Calculated properties

compound & space group & case & method & remark & result \\
\hline
transformation of H$_{2}$SO$_{4}$ + Ga(OH)$_{2}$(AsH$_{2}$)(H$_{2}$O) into S(O)$_{2}$(OH)(OGa(OH)$_{2}$(H$_{2}$O)) + AsH$_{3}$ with H2O as the solvent & - & in pure water, 1 M undissociated molecules, continuum solvation only & PBE0-D3(BJ)/SMD//B3LYP-D4 & checked against only a few measurements & Gibbs energy of reaction at 25 °C -51.8 kJ/mol \\
amorphous HfO2 with 6.7 OH per nm² & - & reaction C4H10O3P* + H2O → BuPO3H2 + OH* at a full inhibitor layer of butylphosphonic acid (bound by BuPO3H2 + OH* → PC4H10O3* + H2O; 3.3 per nm²), 1.19 nm² cell, gas at 10 Pa & transition-state theory on ωB97M-V//r2SCAN+rVV10 & r2SCAN+rVV10 missed its lab check on layers' densities and losses; one patch of a glass that a learned potential made & Arrhenius activation energy of desorption of the gaseous product (250 °C) 2.34 eV; log10 of the rate constant of desorption of the gaseous product in s⁻¹ (250 °C) -1.2 \\
a-SiOCN (11 at.% H, Si$_{40}$O$_{40}$N$_{18}$C$_{10}$H$_{14}$ supercell) & - & reaction Si-C + HF → Si-F + H-C of one molecule with one Si-C bond, at one 1.98 Å bond picked for a low transition state, with the attacked Si bonded to 2 O, 1 N and 1 C, and the leaving C to 2 H and 2 Si at angles of 97°, 109° and 140° to the bond & rev-vdW-DF2 on r2SCAN+rVV10 geometries & not checked against measurements; the glass is a bond-switching model & energy of the molecule beside the bond before it reacts (relative to the free gas and the empty glass) -0.54 eV \\
hydroxylated monoclinic ZrO2(-111), with 2.3 terminal OH, 2.3 bridging OH and 2.3 H2O per nm² & - & etch step *Zr + *OH + HCl(g) → *Zr-Cl + H2O(g) (HCl turning OH into H2O), cell area 1.33 nm² & HSE06-D3(BJ)//r2SCAN+rVV10 & - & calculated gap of the thin slab with its surface states (before the step) 5.58 eV; highest occupied level of the slab (before the step, relative to vacuum) -7.37 eV; lowest unoccupied level of the slab (before the step, relative to vacuum) -1.79 eV; calculated gap of the thin slab with its surface states (after the step, with any gaseous product gone) 5.51 eV; highest occupied level of the slab (after the step, with any gaseous product gone, relative to vacuum) -7.54 eV; lowest unoccupied level of the slab (after the step, with any gaseous product gone, relative to vacuum) -2.03 eV \\
clean W(110) & - & reaction Ta(NMe2)5 → Ta(NMe2)4* + NMe2* (Ta(NMe2)5 = pentakis(dimethylamido)tantalum) at a full inhibitor layer of aniline (bound by aniline → C6H6N* + ½ H2; 2.0 per nm²), less one molecule per cell,, 1.48 nm² supercell, gas pressure 10 Pa & transition-state theory on optB88-vdW//r2SCAN+rVV10 & not checked against measurements; a lower path may exist; a product has no bond to the surface, and might desorb; the product can fall back, so it assumes a further step that takes 1 s; with estimated vibrations & log10 of the net rate per site in s⁻¹, ignoring competing reactions (150 °C) -3.3; log10 of the net rate per site in s⁻¹, ignoring competing reactions (250 °C) -6.2; log10 of the net rate per site in s⁻¹, ignoring competing reactions (350 °C) -8.1 \\
tetragonal vanadium trialuminide(211) & No. 139 & outer planes as cut: Al/Al/Al/V at depths of 0.0/0.4/0.8/1.2 Å, axes: 3.8 × 3.8 × 8.3 Å & RPBE//rev-vdW-DF2 & not checked against measurements & surface energy (at mid-range chemical potentials) 1.6 J/m2 \\
HF$_{2}$⁻-induced Si–O bond scission in Si(OSiH$_{3}$)(CH$_{3}$)$_{2}$–OSiH$_{3}$ (low-k OSG cluster model) in aqueous solution & - & with 3 extra explicit water molecules and 1 M etchant, via an associative route & LC-ωPBE-D3(BJ)/SMD//B3LYP-D4 & this method missed its lab check & Gibbs energy of the reactant complex relative to the separated reactants (25 °C) 34.6 kJ/mol; Gibbs energy of the first transition state relative to the separated reactants (Si-F forms, 25 °C) 88.0 kJ/mol; Gibbs energy of the intermediate relative to the separated reactants (adduct, 25 °C) 64.6 kJ/mol; Gibbs energy of the second transition state relative to the separated reactants (Si-O breaks and H transfer, 25 °C) 77.4 kJ/mol; Gibbs energy of the product complex relative to the separated reactants (25 °C) 36.3 kJ/mol \\
amorphous InGaZnO4 of low density (4.75 g/cm³) & - & O atom (bonded to 2 Ga and 1 Zn; 3.02 Å from the defect) at an O vacancy (charge 0; the missing O was bonded to 2 In and 1 Ga; nearest metals Ga at 1.6 Å, In at 1.8 Å, In at 2.4 Å, Ga at 3.4 Å and In at 3.6 Å) & HSE06 on r2SCAN geometries & such values missed their lab check; a learned potential made the glass & quadrupole coupling C_Q of ¹⁷O 5.38 MHz \\
cubic Y2O3 & Ia-3 & N on O's site, charge +2, spin 1/2, about C1 symmetry, nucleus: O with 1 N at 1.38 Å and 3 Y at 2.27 to 2.57 Å, 1.38 Å from the atom with the most spin & DD-PBE0 on HSE06 geometries & - & isotropic ¹⁷O hyperfine coupling a -25.1 MHz; axial ¹⁷O hyperfine coupling b (A∥ = a + 2b) -41.9 MHz; quadrupole coupling eQVzz/h of ¹⁷O -10.9 MHz; net spin on the atom (in its Voronoi cell) 0.232 electrons \\
Pt_4 on hydroxylated α-Al$_{2}$O$_{3}$(0001) (15.3 bridging OH nm⁻²) & - & prior to any reaction with the substrate & r2SCAN+rVV10 & this method missed its lab check; the flat form isn't level & energy of the heaped or upright form less the flat-lying form -1.48 eV \\
amorphous In-Ga-Zn oxide (In:Ga:Zn = 3:1:2) & - & O atom (neighbours Ga at 1.89 Å (which has 4 O), Zn at 2.00 Å (3 O), In at 2.20 Å (6 O), In at 2.41 Å (6 O); 2.61 Å from the defect) at an O vacancy holding one H (charge +1; as H on metal; the missing O was bonded to 3 In and 1 Zn; nearest metals Zn at 1.7 Å, In at 2.2 Å, In at 2.5 Å, In at 2.6 Å and In at 3.4 Å) & LAK on r2SCAN geometries & such values missed their lab check; a learned potential made the glass; includes a lasting rearrangement of the glass & quadrupole coupling C_Q of ¹⁷O 2.93 MHz; field-gradient asymmetry η 0.30 \\
HfZrO4 & Pc & C on O's site next to Si on Hf's site, an ordered alloy, in its lowest form at each charge & HSE06 & it may have changed its form; not checked against measurements & change in formation energy at +2% biaxial strain in the (001) plane (charge +2, Fermi level at the valence band top) -84 meV \\
(010) 180° DW in polar Pca21-phase Hf$_{0.929}$Ce$_{0.071}$O$_{2}$ & - & tetragonal pattern in antiphase across the wall, in-register polar layers, local Pbca (space group 61) arrangement, 168-site random-alloy model, one configuration only & r2SCAN+rVV10 & - & lattice constant a (of a single domain) 5.254 Å; lattice constant b (of a single domain) 5.051 Å; lattice constant c (of a single domain) 5.076 Å \\
tetragonal tantalum monoarsenide & No. 109 & unsupported (112) film with a thickness of 1.12 nm, made, Ta-terminated upper face, dissimilar lower face, 10 atomic layers & r²SCAN & this method missed its lab check on elements' work functions; magnetic here, unlike the bulk, perhaps spuriously & work function (mean of the top and bottom faces) 4.20 eV \\
clean (001) surface of germanium with 2×1 periodicity & - & reaction C (second layer) + Ge (top layer) → C (top layer) + Ge (second layer) (direct exchange between the top two layers; the two bonded atoms swap places directly, with no adatom or vacancy to help), 2.56 nm² supercell & r2SCAN+rVV10 & not checked against measurements & reaction energy -0.19 eV \\
cubic gold & No. 225 & unsupported (111) film with a thickness of 0.71 nm, made, thickness of 3 atomic planes & PBEsol on rescaled r2SCAN geometries & not checked against measurements & excess energy over the bulk crystal (0 K) 0.298 eV/atom; excess energy per nominal surface area (0 K) 0.99 J/m² \\
amorphous phase of In-Ga-Zn-O with 4:1:1 cation stoichiometry & - & In atom (neighbours O at 2.04, 2.05, 2.05 and 2.09 Å; nearest metal Zn at 3.24 Å; 4.51 Å from the defect) at an O vacancy (charge +1; the missing O was bonded to 1 In, 1 Ga and 2 Zn; nearest metals Ga at 1.7 Å, Zn at 2.3 Å, In at 2.4 Å, Zn at 2.5 Å and Zn at 3.3 Å) & LAK on r2SCAN geometries & a learned potential made the glass; it may ionize in a larger cell; this form is never the stable one in HSE06 & net s spin on the atom (in its PAW sphere) 0.001 electrons; net p spin on the atom (in its PAW sphere) 0.001 electrons; net d spin on the atom (in its PAW sphere) 0.000 electrons \\
gaseous GeMe2Cl2 & - & name: dichlorodimethylgermane & binary-encounter-Bethe (BEB) theory on Hartree-Fock orbitals with an ωB97M-V threshold & not checked against measurements & electron-impact ionization rate coefficient (Maxwellian electrons, kT = 2 eV) 2.2e-16 m³/s; electron-impact ionization rate coefficient (Maxwellian electrons, kT = 3 eV) 2.2e-15 m³/s; electron-impact ionization rate coefficient (Maxwellian electrons, kT = 5 eV) 1.7e-14 m³/s; electron-impact ionization rate coefficient (Maxwellian electrons, kT = 10 eV) 9.8e-14 m³/s \\
bare AlN(10$\bar{1}$0) surface & - & reaction SiH4(g) → SiH3* + H* (dissociative adsorption; SiH3 goes to the Al atom and H to the N atom) at two top atoms that surface each other across a trough (bare Al and bare N), 1.23 nm² supercell & HSE06-D3(BJ)//r2SCAN+rVV10 & not checked against measurements & adsorption energy before reaction (negative if bound) -0.66 eV; reaction energy (from the separated reactants to the product) -1.82 eV \\
Si(100)-(2×1), with one H on each dimer atom, then modified (H replaced by Cl: 1.7 per nm²) & - & recoil ejection of Cl from the surface, kick along the outward normal to the Cl atom, which has 1 Cl-Si bond to the surface and is outermost, 1.18 nm² cell at 0 K, one trajectory after a recoil of 5.013 eV & r2SCAN molecular dynamics & - & gain in potential energy (at 10.18 fs) 0.89 eV; gain in potential energy (at 22.52 fs) 2.06 eV; gain in potential energy (at 35.72 fs) 2.95 eV; gain in potential energy (at 55.52 fs) 3.76 eV; gain in potential energy (at 77.52 fs) 4.05 eV \\
oxidative attack of CH3C(O)OOH on the Si–H bond of the SiGe model cluster Si(GeH$_{3}$)F$_{2}$-H in aqueous solution & - & multistep oxidation in 1 M etchant with 3 extra explicit solvent waters & ωB97M-V/SMD//B3LYP-D4 & this method missed its lab check & electronic energy of the reactant complex relative to the separated reactants -31.9 kJ/mol; electronic energy of the first transition state relative to the separated reactants (Si-O forms and H transfer) -19.8 kJ/mol; electronic energy of the intermediate relative to the separated reactants (adduct) -27.0 kJ/mol; electronic energy of the second transition state relative to the separated reactants (H-O forms, Si-H breaks, O-O breaks and H transfer) 20.0 kJ/mol; electronic energy of the product complex relative to the separated reactants -504.4 kJ/mol \\
Al atom added to borophosphosilicate glass (3 B : 2 P : 14 Si) & - & charge state 0, averaged over the lowest-energy site in each cell & r²SCAN & the glass is a bond-switching model & Bader charge of Al 2.59 e; net spin moment 1 μB \\
the gas-phase reaction Ta(NMe2)5 + H2S → Ta(NMe2)4(SH) + HNMe2 & - & - & PBE0-D3(BJ) & not checked against measurements & reaction enthalpy at 298 K -48.1 kJ/mol; reaction entropy at 298 K and 1 bar 32 J/(mol K) \\
cubic aluminium arsenide & No. 216 & (111) extrinsic stacking fault & LDA on r2SCAN geometries & - & step in an electron's potential energy across the fault (going towards the cation face) 0.045 eV \\